Simulation summary

gas-phase reaction Ti(nBu)(NMe2)3 → Ti(NMe2)3 + nBu
functional: PBE0-D3(BJ)
bond dissociation enthalpy at 298 K: 245.2 kJ/mol
reaction entropy at 298 K and 1 bar: 204 J/(mol K)

GaAs (space group F4̄3m, #216), interstitial helium at a coherent (111) twin boundary, a rotation twin, charge 0, relative to its lowest site in the bulk
functional: HSE06 on r2SCAN geometries (VASP)
remark: not checked against measurements
site energy (0.1 Å from the fault's middle towards the anion face, beside 3 Ga and 3 As): -0.206 eV

2H-WSe₂, Be_W
functional: DD-RSH-CAM
remark: a further charge may be stable
highest stable charge: 0.00 e

WN (space group Pm3̄m, #221), bound F–vacancy pair, with the vacancy on the W site,, F coordination: 3 W, host N off-site
functional: PBEsol on rescaled r2SCAN geometries
remark: not checked against measurements; the lowest interstitial has a host atom off its site, which may take a high barrier to reach; in the undisturbed crystal it would dissolve less, bind to vacancies much more strongly and perhaps move faster
binding energy of interstitial F to the vacancy (positive if they attract, without zero-point energy): 3.48 eV
binding energy of interstitial F to the vacancy (positive if they attract, with zero-point energy from r2SCAN): 3.48 eV

interstitial H near the interface of SiO2 on the polar faces of 4H-SiC, 4.7 Å into the 4H-SiC from interface 2, the C face, (000-1), of 4H-SiC against SiO2, bonded to 1 C + 1 Si at charge +1, bonded to 3 Si at charge -1
functional: HSE
remark: one site in one model
net spin moment (charge state -1): 0.00 μB
length of the H atom's shortest bond, to Si (charge state -1): 1.719 Å
intrinsic atomic orbital (IAO) charge of the H atom (charge state -1): -0.29 e

ligand loss on Ru(101̄1) (Ru(acac)3* → Ru(acac)2* + acac*), acac: acetylacetonate
functional: RPBE//rev-vdW-DF2
remark: this method puts whole depositions too far uphill; close to its periodic image, so may depend on the cell's size
reaction energy (each species adsorbed separately): -0.41 eV

amorphous In-Ga-Zn-O (In:Ga:Zn = 1:1:4), Ga atom (neighbours O at 1.85, 1.87 and 1.89 Å; H at 1.56 Å; nearest metal In at 2.83 Å; 1.56 Å from the defect) at an O vacancy holding one H (charge -1; as H on metal; the missing O was bonded to 1 Ga and 3 Zn; nearest metals Ga at 1.7 Å, Zn at 2.0 Å, Zn at 2.5 Å, Zn at 2.6 Å and Zn at 3.3 Å)
functional: LAK on r2SCAN geometries
remark: such values missed their lab check; a learned potential made the glass; it may ionize in a larger cell; metals trap two of the electrons, and in HSE06 such forms are almost never as stable as charge +1; includes a lasting rearrangement of the glass
quadrupole coupling C_Q of ⁷¹Ga: -24.1 MHz
field-gradient asymmetry η: 0.40

dried non-crystalline SiO₂ featuring exposed, strained Si sites and free OH groups at an areal density of 1.4 nm⁻², tricarbonyl(trimethylenemethane)ruthenium adsorbed on a full inhibitor layer of aniline (bound by aniline → C6H6N* + H*; 1.4 per nm²), less one molecule per cell,, 1.45 nm² supercell
functional: rev-vdW-DF2//r2SCAN+rVV10
remark: not checked against measurements; one patch of a glass that a learned potential made; the slab has a lower form
molecular adsorption energy (negative if bound): -0.57 eV

hydroxylated anatase TiO2(001), with 4.7 terminal OH per nm², after adsorbing 3.1 HF per nm², reaction HF(g) → HF(surface, split or whole), 1.28 nm² cell
functional: RPBE//r2SCAN+rVV10
remark: not checked against measurements
mean reaction energy (from zero up to this coverage): -0.78 eV
mean reaction energy (from 1.6 per nm² up to this coverage): -0.95 eV

hydroxylated m-HfO₂(1̄11) surface (OH coverage: 2.3 nm⁻² terminal, 2.3 nm⁻² bridging), band of the antisymmetric C-H stretch of CH3 bonded to C (2 modes per cell) at the reacting site after the step O-H* + ZnEt2 → O-ZnEt* + C2H6, cell area 1.3 nm²
functional: GGA-PBEsol
remark: the product may have lower forms
mean length of the stretching bonds: 1.107 Å

bare Co(0001) substrate, ordered monolayer of the thiol C4H10S (R-SH → RS* + ½ H2, R = butyl), areal density 3.81 nm⁻², 1-molecule supercell
functional: rev-vdW-DF2
remark: this kind of calculation missed its lab check; such tilts were far too large
tilt of the tails from the surface normal: 59 degrees

monoclinic ZrO₂ (P21/c), film constrained in plane to the (001) net of the polar phase, biaxially strained by 0%, in its own energetically favored orientation
functional: HSE06 on r2SCAN+rVV10 geometries
remark: not checked against measurements
theoretical band gap: 5.31 eV

gaseous Si(vinyl)4, name: tetravinylsilane
functional: ωB97X-D3(BJ)
Si-C distance (center to ligand): 1.865 Å
smallest C-Si-C angle: 109 degrees
largest C-Si-C angle: 110 degrees

a-InGaZnO₄ cooled at a rate of 3 × 10¹² K/s, Ga atom (with a share of the trapped electrons; neighbours O at 1.84, 1.90 and 1.99 Å; nearest metal In at 2.53 Å; 2.38 Å from the defect) at interstitial H (charge -1; as a hydroxyl; nearest metals Ga at 2.4 Å, Ga at 2.4 Å, Zn at 2.5 Å, In at 3.1 Å and In at 3.2 Å)
functional: r²SCAN
remark: a learned potential made the glass; metals trap two of the electrons, and in HSE06 such forms are almost never as stable as charge +1; includes a lasting rearrangement of the glass
gain of s electrons in the atom's sphere (relative to the same atom without the defect): 0.12

the transition state of the gas-phase silylation TaI5 + SiH4 → Ta(SiH3)I4 + HI, singlet path
functional: ωB97X-D3(BJ)
Ta-I distance (breaking bond): 3.66 Å
Ta-I Mayer bond order (breaking bond): 0.25
H-Si distance (breaking bond): 2.14 Å
H-Si Mayer bond order (breaking bond): 0.06
Ta-Si distance (forming bond): 2.64 Å
Ta-Si Mayer bond order (forming bond): 0.90

H_i near the m-HfO₂(001)/a-SiO₂ interface, 0.6 Å into the monoclinic HfO2 from interface 2, bonded to 1 O at charge +2, bonded to 1 Hf + 1 Si at charge -1
functional: HISS
remark: one site in one model; a lower state of another sort isn't counted; the H stays a proton, with its electrons on the stack's own atoms; its depth differs with its charge; the same calculation in HSE06 missed its lab check
effective correlation energy U (charge +1): 5.67 eV
effective correlation energy U (charge 0): -1.90 eV